Computed values

We ran HLE17 on monoclinic AuF6GaNa2 (C2/m) (at the lattice parameters of Ag2AuGaF6) and found that its conduction-band effective mass is 0.87 m_0. We ran HSE on tetragonal Ca7O2Sb3 (I4/mmm) and found that its min. optical phonon freq. at Γ (imag. as negative) is 59.29 cm^-1. When tetragonal CrIr9V2 (P4/mmm) is calculated with MACE-MPA-0 (machine-learned potential), the shear modulus (VRH average) is 224.3 GPa, the modulus of elasticity (Hill average) is 553.0 GPa, the elastic stiffness coefficient c11 is 598.0 GPa, the elastic stiffness coefficient c12 is 221.2 GPa, the elastic stiffness coefficient c13 is 219.8 GPa and the elastic stiffness coefficient c33 is 586.8 GPa. When Rb2LiAlH6 (Fm-3m) is calculated with GGA-PBEsol, the crystal density is 2.764 g/cm^3, the average nearest-neighbour interatomic distance is 2.042 Å, the cell parameter a is 7.973 Å and the mean distance between the aluminum site and the 4 closest atoms is 1.797 Å.